According to DFT-PBEsol, LaScGa2 [P4/mmm] (+1% uniaxial strain along [001], other dimensions held) has a wavenumber of the lowest-lying optical phonon at the Brillouin zone centre (negative if imaginary) of 87.25 cm⁻¹.